DFT results

Hf4ZnGa (P4/mcc) / vdW-DF3-opt1 / DOS near E<sub>F</sub> (about ±0.4 eV) 1.077 states/eV per atom
Sc4O (Pm-3m), W substituting for Sc (12-fold site), 1 in 32 / r²SCAN+rVV10 / DOS near E<sub>F</sub> (about ±0.4 eV) 1.277 states/eV per atom
MgFe6Ge6 (P6/mmm), neutral Fe-on-Ge antisite (site 2 of 3), 39-atom cell / r2SCAN meta-GGA / DOS near E<sub>F</sub> (about ±0.4 eV) 0.453 states/eV per atom / degree of spin polarisation around E<sub>F</sub> -19.78 % / cell spin magnetic moment 43.74 μB / maximum site-projected spin moment 3.171 μB
Rh<sub>2</sub>Ir<sub>7</sub>La<sub>3</sub> (C2/m), Pd<sub>Rh</sub> center, 1 in 6 / r²SCAN+rVV10 / DOS near E<sub>F</sub> (about ±0.4 eV) 0.806 states/eV per atom
Zn<sub>2</sub>Pt<sub>3</sub>Mg<sub>3</sub> (P6<sub>3</sub>/mcm), Hg<sub>Zn</sub> center, 1 in 8 / DFT (PBEsol) / DOS near E<sub>F</sub> (about ±0.4 eV) 0.353 states/eV per atom
Ir<sub>4</sub>Mg<sub>8</sub>Sr (I4/mmm), neutral B<sub>i</sub> center, 52-atom cell / HLE17 (remark: doubtful: the cells may differ in a second way, such as a distortion that only some of them made, so their differences needn't come from the stated change) / DOS near E<sub>F</sub> (about ±0.4 eV) 0.468 states/eV per atom
Al<sub>4</sub>Ni<sub>3</sub>Co (Cmmm), Zn<sub>Al</sub> center, 4.17% Zn / r2SCAN meta-GGA / DOS near E<sub>F</sub> (about ±0.4 eV) 0.373 states/eV per atom / degree of spin polarisation around E<sub>F</sub> -8.30 % / maximum site-projected spin moment 1.083 μB
GaNb<sub>4</sub>C<sub>2</sub>P (P-6m2) / HISS / DOS near E<sub>F</sub> (about ±0.4 eV) 0.292 states/eV per atom